DFT results

oxygen vacancy near the a-SiO2/a-InGaZnO4 interface, distance to interface 1 = 6.4 Å, in a-InGaZnO4, nearest neighbors 1 × Ga, 1 × In, 1 × Zn by HISS (remark: one site in one model; the glass itself may hold the carrier; a nearby site is lower; a lower state of another sort isn't counted; a lower structure may be missing; the same calculation in HSE06 missed its lab check) => Fermi level above the amorphous InGaZnO4 VBM at which charge states +2 and 0 have equal formation energy 3.24 eV
an O vacancy with 2 N in place of 2 O beside it near the interface of amorphous Al2O3 on amorphous InGaZnO4, 5.1 Å into the amorphous Al2O3 from interface 1 by HISS (remark: one site in one model; the glass itself may hold the carrier; includes a wider rearrangement of the stack; the same calculation in HSE06 missed its lab check) => Fermi level above the amorphous InGaZnO4 VBM at which charge states +4 and +3 have equal formation energy 0.96 eV